First-principles data

monoclinic BaBOF₃(010) surface (No. 14), top layer F, then Ba, from the bulk band edges
functional: HSE06
conduction band minimum below the vacuum level: -0.28 eV

Be2Ge2AsP3 (C2), (100) surface, ending in half a plane of P over BeGe, from the bulk band edges
functional: HSE06
conduction band minimum below the vacuum level: 4.37 eV

orthorhombic ordered ZnTe₀.₈S₀.₂(100) surface (No. 44), top layer Zn₅Te₄S, then Zn₅Te₄S, from the bulk band edges
functional: r²SCAN+rVV10
conduction band minimum below the vacuum level: 3.81 eV

tetragonal ZnBe₃O₄(110) surface (No. 121), top layer O, then 2 Be, from the bulk band edges
functional: r2SCAN
conduction band minimum below the vacuum level: 2.28 eV

orthorhombic ZnMnSiO₄(001) surface (No. 63), top layer a half layer of Mn, then O, from the bulk band edges
functional: r²SCAN+U
conduction band minimum below the vacuum level: 3.25 eV

monoclinic La₄N₂Se₂S(010) surface (No. 12), top layer La₄N₂Se₂S, then La₄N₂Se₂S, from the bulk band edges
functional: HSE06
conduction band minimum below the vacuum level: 2.32 eV

monoclinic ordered GeSe₀.₂₅S₀.₇₅(103) surface (No. 6), top layer GeSeS, then Ge, from the bulk band edges
functional: r²SCAN+rVV10
conduction band minimum below the vacuum level: 4.14 eV

tetragonal Mg₇NiO₈(001) surface (No. 123), top layer Mg₂O₂, then Mg₂O₂ and Mg₂O₂, from the bulk band edges
functional: r²SCAN+U
conduction band minimum below the vacuum level: 0.96 eV